First-principles data

[r²SCAN+rVV10] BiIn3Sn (space group C2/m): imaginary part of the interband dielectric function at 0.5 eV = 171, imaginary part of the interband dielectric function at 0.75 eV = 129, imaginary part of the interband dielectric function at 1 eV = 87, imaginary part of the interband dielectric function at 1.25 eV = 59, imaginary part of the interband dielectric function at 1.5 eV = 40, imaginary part of the interband dielectric function at 2 eV = 20
[r2SCAN meta-GGA] Al3La2Ru (space group P63/mmc): imaginary part of the interband dielectric function at 0.5 eV = 22, imaginary part of the interband dielectric function at 0.75 eV = 41, imaginary part of the interband dielectric function at 1 eV = 41, imaginary part of the interband dielectric function at 1.25 eV = 29, imaginary part of the interband dielectric function at 1.5 eV = 34, imaginary part of the interband dielectric function at 2 eV = 26
[r2SCAN meta-GGA] Sc2NS (space group P63/mmc): imaginary part of the interband dielectric function at 3 eV = 4.5, imaginary part of the interband dielectric function at 5 eV = 7.0
[r2SCAN meta-GGA] Ni3YZn9 (space group C2/m): imaginary part of the interband dielectric function at 0.5 eV = 151, imaginary part of the interband dielectric function at 0.75 eV = 62, imaginary part of the interband dielectric function at 1 eV = 35, imaginary part of the interband dielectric function at 1.25 eV = 23, imaginary part of the interband dielectric function at 1.5 eV = 20, imaginary part of the interband dielectric function at 2 eV = 18
[r2SCAN meta-GGA] Sc4ZrIn (space group Pmmm): imaginary part of the interband dielectric function at 3 eV = 11, imaginary part of the interband dielectric function at 5 eV = 6.5
[r2SCAN meta-GGA] Ti2WAl (space group P4/mmm): imaginary part of the interband dielectric function at 3 eV = 18, imaginary part of the interband dielectric function at 5 eV = 12
[r2SCAN meta-GGA] In3La2Pd (space group Pmm2): imaginary part of the interband dielectric function at 0.5 eV = 38, imaginary part of the interband dielectric function at 0.75 eV = 29, imaginary part of the interband dielectric function at 1 eV = 23, imaginary part of the interband dielectric function at 1.25 eV = 26, imaginary part of the interband dielectric function at 1.5 eV = 24, imaginary part of the interband dielectric function at 2 eV = 17
[r2SCAN meta-GGA] AgGaPd2Sc4 (space group R-3m): imaginary part of the interband dielectric function at 3 eV = 7.0, imaginary part of the interband dielectric function at 5 eV = 12
[r2SCAN meta-GGA] AgAlPd2 (space group P4/mmm): imaginary part of the interband dielectric function at 3 eV = 7.5, imaginary part of the interband dielectric function at 5 eV = 5.1
[r²SCAN+rVV10] Ba2Sr4As3F2 (space group I4/mmm): imaginary part of the interband dielectric function at 0.5 eV = 2.0, imaginary part of the interband dielectric function at 0.75 eV = 1.2, imaginary part of the interband dielectric function at 1 eV = 2.7, imaginary part of the interband dielectric function at 1.25 eV = 4.0, imaginary part of the interband dielectric function at 1.5 eV = 2.8, imaginary part of the interband dielectric function at 2 eV = 2.4
[r²SCAN+rVV10] AgSr2Te3 (space group Cmcm): imaginary part of the interband dielectric function at 3 eV = 0.55, imaginary part of the interband dielectric function at 5 eV = 7.9
[r2SCAN meta-GGA] Au4Ga2SnSr (space group R-3m): imaginary part of the interband dielectric function at 0.5 eV = 37, imaginary part of the interband dielectric function at 0.75 eV = 28, imaginary part of the interband dielectric function at 1 eV = 36, imaginary part of the interband dielectric function at 1.25 eV = 48, imaginary part of the interband dielectric function at 1.5 eV = 44, imaginary part of the interband dielectric function at 2 eV = 26
[r2SCAN meta-GGA] Ni9Cu2Zn (space group P4/mmm): imaginary part of the interband dielectric function at 0.5 eV = 68, imaginary part of the interband dielectric function at 0.75 eV = 63, imaginary part of the interband dielectric function at 1 eV = 38, imaginary part of the interband dielectric function at 1.25 eV = 28, imaginary part of the interband dielectric function at 1.5 eV = 21, imaginary part of the interband dielectric function at 2 eV = 16
[r2SCAN meta-GGA] Ga6NTa10 (space group P-31m): imaginary part of the interband dielectric function at 3 eV = 16, imaginary part of the interband dielectric function at 5 eV = 10
[r2SCAN meta-GGA] GeNi3 (space group P63/mmc): imaginary part of the interband dielectric function at 0.5 eV = 70, imaginary part of the interband dielectric function at 0.75 eV = 41, imaginary part of the interband dielectric function at 1 eV = 32, imaginary part of the interband dielectric function at 1.25 eV = 41, imaginary part of the interband dielectric function at 1.5 eV = 36, imaginary part of the interband dielectric function at 2 eV = 19
[r2SCAN meta-GGA] AuGaSnZr (space group Pmmm): imaginary part of the interband dielectric function at 0.5 eV = 58, imaginary part of the interband dielectric function at 0.75 eV = 31, imaginary part of the interband dielectric function at 1 eV = 24, imaginary part of the interband dielectric function at 1.25 eV = 23, imaginary part of the interband dielectric function at 1.5 eV = 22, imaginary part of the interband dielectric function at 2 eV = 23